Simulation summary

formula; space group; method; remark; formation energy [eV per atom]
monoclinic TaOI2; C2/m, monoclinic; PBEsol; doubtful: it includes the strain energy of another functional's geometry; -1.54